transition-state theory on r²SCAN+rVV10 gives the reaction Hf(NEtMe)4 → C12H31HfN4* + H* (by C-H scission; Hf(NEtMe)4 = tetrakis(ethylmethylamido)hafnium) at a full inhibitor layer of butylphosphonic acid (bound by BuPO3H2 → PC4H10O3* + ½ H2; 5.7 per nm²) on Ru(0001) (clean surface) (1.57 nm² surface unit cell, gas-phase pressure of 10 Pa) (remark: not checked against measurements; a structure isn't fully relaxed; a surface atom is drawn up, over an unknown barrier; from a constrained structure, not a true saddle; its electronic state is in doubt; the inhibitors move aside, over an unknown barrier; the reference layer relaxed to a lower form; with estimated vibrations) a log10 of the attempt frequency for reaction from the adsorbed state in s⁻¹ at 250 °C of 9.7 and a log10(k/s⁻¹) from the adsorbed state at 250 °C of -74.7.
transition-state theory on r²SCAN+rVV10 gives the reaction O-[C3H9Si]* + AlCl3 → O-AlCl2* + [C3H9Si]Cl at a full inhibitor layer of (dimethylamino)trimethylsilane (bound by SiMe3(NMe2) + H* → SiC3H9* + C2H7N; 2.8 per nm²), less one molecule per cell, on amorphous SiO2 with 4.1 OH per nm² (1.45 nm² cell, gas at 10 Pa) (remark: not checked against measurements; one patch of a glass that a learned potential made; the slab has a lower form; with estimated vibrations) a log10 of the attempt frequency for reaction from the adsorbed state in s⁻¹ at 250 °C of 13.1 and a log10(k/s⁻¹) from the adsorbed state at 250 °C of -2.3.